Within r2SCAN+rVV10, the reaction Si-C + HF → Si-F + H-C of one molecule with one Si-C bond in amorphous SiBCN with 8% H (modelled as Si28B24N54C8H10) (at one 1.82 Å bond picked for a low transition state, with the attacked Si bonded to 3 N and 1 C, and the leaving C to 1 B and 2 Si at angles of 106° and 133° to the bond) (remark: the glass is a bond-switching model; other bonds change too; this glass's gap and easiest reactions may be those of defects; the attacked bond doesn't fully break; counted from a lower form of the glass) is found to have a ΔE_ZPE at the TS (vs. free gas + empty glass) of -0.01 eV and a ZPE correction to ΔE_rxn (relative to the separated gas molecule and glass) of 0.09 eV.
the Ti(NH2)2⁻ + NH2 channel of dissociative attachment to Ti(NH2)3 in the gas phase was studied in PBE0-D3(BJ)//ωB97X-D3(BJ) (remark: not checked against measurements), where its minimum energy thermochemically required for the reaction at 0 K equals 3.66 eV.
A surface Hf atom (bonded to 6 O, and to F of the adsorbate; 1.5 Å below the adsorbate-free surface's top heavy atom; one of 3 alike) beside the adsorbed product of the step O-H* + WF6 → O-WF5* + HF on (-111)-oriented monoclinic HfO2 after surface hydroxylation (2.3 × 10¹⁴ terminal and 2.3 × 10¹⁴ bridging OH groups/cm²) (coverage 0.76 per nm²) was studied in r2SCAN on r2SCAN+rVV10 geometries (remark: the product may have lower forms), where its net Bader charge of the hafnium atom in the ground state equals 2.68 e, its Bader charge of Hf with the core hole (hole charge included) equals 2.85 e and its difference between the highest and lowest initial-state Hf 4f7/2 shifts of like atoms equals 0.11 eV.
Within r2SCAN-D4//PBE0-D3(BJ), the gas-phase reaction TiCl3(NMe2) → TiHCl3 + MeN=CH2 (remark: not checked against measurements; the saddle lies below the separated products) is found to have a single-step barrier height in enthalpy at 298 K of 216.6 kJ/mol.
Within r2SCAN with semicore states, an O atom (bonded to 2 Ga and 1 Zn at 1.83 to 2.02 Å) in reduced-density amorphous InGaZnO4 (ρ = 5.53 g cm⁻³) (defect-free, quenched sample 3) (remark: such values missed their lab check; a learned potential made the glass) is found to have an oxygen-17 quadrupolar coupling C_Q of 3.73 MHz.
Within r2SCAN, O bound to a monovacancy in Mo (molybdenum) (Im-3m, cubic) (vacancies in equilibrium, under 1 bar each of H2O and H2, if no compound forms) (remark: not checked against measurements) is found to have a log10 of the oxygen solubility (atoms per host atom) at 100 °C of -34.2, a log10 of the oxygen solubility (atoms per host atom) at 400 °C of -19.5 and a log10 of the oxygen solubility (atoms per host atom) at 800 °C of -12.5.
Ca5Pt3 (I4/mcm) (r2SCAN structure) was studied in r2SCAN + Boltzmann transport with a constant mean free path (remark: not checked against measurements), where its orbital magnetoresistance with the field perpendicular to the current (three-axis average, field × mean free path = 100 T nm) equals 2.9 %, its orbital magnetoresistance with the field perpendicular to the current (three-axis average, field × mean free path = 1000 T nm) equals 86 %, its longitudinal orbital MR (three-axis average, field × mean free path = 100 T nm) equals 1.2 % and its longitudinal orbital MR (three-axis average, field × mean free path = 1000 T nm) equals 26 %.
Within r2SCAN-D4/SMD//B3LYP-D4 with 12 explicit outer waters, the aqueous equilibrium [TaO(OH)3(H2O)2] + C3H7NO2 ⇌ [TaO(C3H7NO2)(OH)3(H2O)] + H2O (ligand, in any protonation state: L-alaninate) (remark: not checked against measurements, and ωB97M-V/SMD's mean absolute error on binding constants is 1.8 log units) is found to have a log_10 K (25 °C) of 1.1.
Ir(C2H4)(ads) → Ir(ads) + C2H4(ads) on IrSi(011) (Si termination, axis order b < a < c) was studied in r2SCAN+rVV10//rev-vdW-DF2 (remark: the same calculation in rev-vdW-DF2 missed its lab check), where its forward activation barrier from the adsorbed reactant equals 1.44 eV.
an intermediate in the gas-phase ligand metathesis TiBr4 + AlCl3 → TiBr3Cl + AlBrCl2 (singlet, with both the old and the new bonds) was studied in PBE0-D3(BJ)//ωB97X-D3(BJ) (remark: not checked against measurements), where its H_rel (298 K, separated reactants as zero) equals -56.6 kJ/mol.
Within r2SCAN+rVV10, Pca2₁ ZrO2 with Ce on 12.5% of cation sites, the dopants filling neighbouring cation planes one after another along b (stress-free, Zr28Ce4O64 cell, uniform polarization reversal with the polar and spacer layers swapping roles) is found to have a transition-state volume per cation of 34.83 Å3 and a calculated bandgap energy (at the transition state) of 2.52 eV.
the gas-phase dissociation SiI(OMe)2⁻ → SiI(OMe) + OCH3⁻ was studied in ωB97M-V//ωB97X-D3(BJ) (remark: not checked against measurements), where its ΔE_diss(0 K) equals 3.79 eV.
The reaction Hf(NMe2)4 → C8H23HfN4* + H* (by C-H scission; Hf(NMe2)4 = tetrakis(dimethylamido)hafnium) on clean (110) surface of NiAl (0.92 nm² cell) was studied in optB88-vdW//r2SCAN+rVV10 (remark: not checked against measurements), where its reaction energy from the separated reactants to the adsorbed products, with the surface annealed equals -1.87 eV.
Within rev-vdW-DF2 on r2SCAN+rVV10 geometries, single Li atom on free-standing ML 1H-WSe2 with a pair of nearest-neighbour vacant Se columns (remark: the same calculation in r2SCAN+rVV10 missed its lab check) is found to have a −ΔE_ads at the most stable site, relative to the free atom of 2.12 eV, a transition-state energy for penetration relative to the free atom of -0.89 eV, a most favorable site energy, adatom on the perfect sheet as reference of -1.09 eV and a ΔETS for passing through the sheet (ref. adatom on pristine sheet) of 0.14 eV.
monoclinic P21/c Hf0.5Zr0.5O2 with 6.25% cation-site Al doping and 1.56% of O sites vacant for charge compensation (clamped to the polar phase's (111) plane at -2% biaxial strain, in its own lowest orientation, one quasi-random Hf15Zr15Al2O63 cell) was studied in r2SCAN+rVV10 (remark: the monoclinic phase is strongly distorted), where its average volume per cation equals 34.09 Å3 and its σ∥ (mean in-plane stress, tensile positive) equals -2.7 GPa.
Within PBE0-D3(BJ), the gas-phase reaction Si(NEtMe)4 + H2O → Si(NEtMe)3(OH) + HNEtMe is found to have a transition-state imaginary wavenumber (magnitude) of 562 cm^-1, a TS O-H bond distance (cleaving bond) of 1.327 Å, a TS Si-N bond distance (cleaving bond) of 1.906 Å, a N···H separation in the TS structure for the nascent bond of 1.154 Å and a Si···O separation in the TS structure for the nascent bond of 2.214 Å.